Calculated properties

bare α-quartz SiO2(0001), closed by siloxane bridges, N atom (in C2H6N; bonded to 2 C, and to Si of the surface) of the adsorbed product of the step SiMe3(NMe2) → SiMe3* + NMe2*, coverage 0.70 per nm² by HSE06 ΔSCF on r²SCAN+rVV10 geometries (remark: not checked against measurements; the product may have lower forms) -> core-level N 1s binding-energy shift (relative to N bonded to 2 C and Si in gaseous SiMe3(NMe2)) 0.42 eV
fluorinated (110) face of rutile-phase SnO2 carrying 9.3 fluorine atoms per square nanometer, reaction Sn* + 4 F* + DME(g) → Sn vacancy + SnF4(DME)(g) (DME = 1,2-dimethoxyethane) at a top Sn atom (originally bonded to 5 O and 1 F), in-plane supercell area: 1.29 nm2 by r²SCAN+rVV10 (remark: not checked against measurements; sensitive to the slab's thickness) -> overall reaction energy per atom removed 4.26 eV
S-doped GaAlAs2 (P-4m2, 1.56% of As sites substituted, 3.4×10²⁰ cm⁻³), ordered alloy, periodically repeated neutral dopants, lattice constants fixed at the undoped r2SCAN values, no SOC by TASK on r²SCAN geometries (remark: not checked against measurements) -> dopant scattering potential for electrons (rms matrix element times cell volume, between states 1.11 Å⁻¹ apart and 0.00 eV from the band edge) 140 eV Å³
added Sn atom in a-Si:H (H content 10 at.%), charge +2, Fermi level at the gap centre, ⟨lowest-energy site⟩ averaged over the simulation cells by PBEsol on r²SCAN geometries (remark: not checked against measurements; a learned potential made the glass; the glass settled further in some cells) -> solution energy (against bulk Sn) 0.82 eV, solution energy (against a free Sn atom) -2.75 eV
tungsten carbide WC in P-6m2, No. 187, WC-type, uniaxial tension along [10-11], other stress components relaxed by DFT-r2SCAN -> stiffness of the softest long-wavelength acoustic wave (at 10% tensile strain) 96.7 GPa
a-HfO2 functionalized with OH at 6.7 groups/nm², N atom (in a molecule with no bond to the surface; bonded to H and 2 Si; accepting an H bond from O, donating an H bond to O) of intact adsorbed SiMe3(NHSiMe3), surface coverage 0.84 nm⁻² by r²SCAN ΔSCF on r²SCAN+rVV10 geometries (remark: not checked against measurements; one small patch, and a learned potential made the glass) -> core-level N 1s binding-energy shift (relative to N bonded to H and 2 Si in gaseous SiMe3(NHSiMe3)) -0.52 eV, initial-state part of the N 1s shift (relative to N bonded to H and 2 Si in gaseous SiMe3(NHSiMe3)) 0.56 eV, final-state (screening) part of the N 1s shift (relative to N bonded to H and 2 Si in gaseous SiMe3(NHSiMe3)) -1.08 eV
Al3V in I4/mmm, interstitial O next to a vacancy of V, D022 structure by r²SCAN + defect scattering theory (remark: not checked against measurements; only the initial slope, as a whole at.% may add far less) -> residual resistivity in the dilute limit (averaged over directions) 134 μΩ cm per at.%, residual resistivity in the dilute limit (along a) 151 μΩ cm per at.%, residual resistivity in the dilute limit (along c) 99.5 μΩ cm per at.%
zinc-blende ZnSe in F-43m, Rh on Zn's site, with the pure elements as reservoirs by rev-vdW-DF2 with HSE06 band edges (remark: not checked against measurements) -> formation energy with Fermi level in mid gap 2.73 eV, most stable charge with Fermi level in mid gap 0.00 e
wurtzite AlN in P63mc, Ni on Al's site, charge -2, spin 1/2, about Cs symmetry, nucleus: N with 3 Al at 1.82 Å and 1 Ni at 2.06 Å, 2.06 Å from the atom with the most spin by DFT-HSE06 -> net p spin on the atom (in its PAW sphere) 0.003 electrons
single Rh adatom on TiN(111), with a full layer of O in the places of the next N, and H on one O in three by r²SCAN+rVV10 (remark: this method missed its lab check on metal adatoms; a lower site may have been missed; the adatom is metastable, as it's lower once it enters or rearranges the surface; it has partly or wholly broken a bond of the surface; an idealized termination) -> adsorption energy from the free atom (negative if bound) -2.589 eV
hydroxylated bixbyite Y2O3(111) surface with 3.1 bridging OH/nm², band of the symmetric C-H stretch of CH3 bonded to Si (3 modes per cell) at the reacting site after the step O-H* + SiMe3(NMe2) → O-SiMe3* + HNMe2, slab model with a cell area of 1.9 nm² by rev-vdW-DF2 (remark: not checked against measurements; the product may have lower forms) -> infrared intensity (per cell, field normal to the surface) 4.2 km/mol
decomposition of adsorbed SiF2(CH3)2 to adsorbed SiF2CH3 and adsorbed CH3 on the Pt(111) surface by RPBE//rev-vdW-DF2 (remark: the reactant is unbound in this method, so this means little) -> activation barrier from the adsorbed reactant 1.66 eV
amorphous In-Zn oxide (In:Zn = 1:3), O atom (bonded to 2 In and 2 Zn; 3.43 Å from the defect) at interstitial H (charge +1; as a hydroxyl; nearest metals Zn at 2.3 Å, Zn at 2.4 Å, Zn at 2.5 Å, Zn at 2.8 Å and In at 3.3 Å) by DFT-r2SCAN (remark: not checked against measurements; a learned potential made the glass; includes a lasting rearrangement of the glass; without the cell's charged background, about 0.2 eV higher per unit of positive charge; with the core hole its sign may differ) -> initial-state O 1s binding-energy shift (relative to its element's mean in the defect-free film) 0.41 eV, initial-state O 1s binding-energy shift (relative to the same atom without the defect) 0.35 eV
a single Re adatom on Ni(111) by transition-state theory on r²SCAN+rVV10 with RPBE's prefactor (remark: this method missed its lab check on barriers; functionals disagree on its spin) -> rate per path of hopping in the easiest direction (25 °C) 5.4e+10 s⁻¹
CH3CH2OH* → CH3CH2O* + H*, Ir(111), 2.5 Me-amd nm⁻² precoverage, 1.61 nm² cell, Me-amd: N,N'-dimethylacetamidinate by rev-vdW-DF2 (remark: not checked against measurements) -> reaction energy (each species adsorbed separately) 0.15 eV
a-InZnO (In:Zn = 2:1), Zn atom (bonded to 4 O; 3.02 Å from the defect) at an O vacancy (charge +2; the missing O was bonded to 3 In; nearest metals In at 2.1 Å, In at 2.5 Å, In at 2.8 Å, Zn at 3.0 Å and Zn at 3.3 Å) by DFT-r2SCAN (remark: not checked against measurements; a learned potential made the glass; includes a lasting rearrangement of the glass; without the cell's charged background, about 0.2 eV higher per unit of positive charge; with the core hole its sign may differ) -> initial-state Zn 1s binding-energy shift (relative to its element's mean in the defect-free film) 0.33 eV, initial-state Zn 1s binding-energy shift (relative to the same atom without the defect) 0.23 eV